Within r²SCAN, a nanosheet of Hf₃V₂S₁₀ (C2/m) (1-layer slab) is found to have a DOS within ~0.2 eV of E_F of 0.335 states/eV per atom, a spin polarization near E_F of 92.00 % and a maximum local spin moment of 1.102 μB.